DFT results

Formula; Theory; Remark; Cu monovacancy formation energy [eV]; Formation energy of the Cu self-interstitial atom (SIA) [eV]
Cu self-diffusion along the Σ17 (410)[001] symmetric tilt grain boundary in fcc Cu; r2SCAN meta-GGA; this method missed its lab check; 0.43; 0.26